Within hybrid DFT (HSE06), MgMo2O4 (Fd-3m) is found to have a volume per atom of 11.6 Å^3/atom.
Within DFT (r2SCAN), Ru2TeO6 (P42/mnm) is found to have a volume per atom of 11.2 Å^3/atom.